Simulation summary

crystal; space group; functional; result
YPSe3S; P-1, #2; r2SCAN + SOC; "valence spin splitting 0.00 meV; valence spin splitting coefficient α 0.00 eV Å; conduction spin splitting 0.00 meV; conduction spin splitting coefficient α 0.00 eV Å"
ErNiGa; Pnma, #62; r2SCAN; resistivity times mean free path along worst axis 24.3 ×10⁻¹⁶ Ω m²
Cs2RuBr2Cl4; I4/mmm, #139; r2SCAN+rVV10; net magnetic moment 0.00 μB per atom
NaAg2Br3; I4/mmm, #139; r2SCAN+rVV10; "mean Bader basin volume (Na) 9.1 Å³; mean Bader basin volume (Ag) 20.0 Å³; mean Bader basin volume (Br) 31.8 Å³"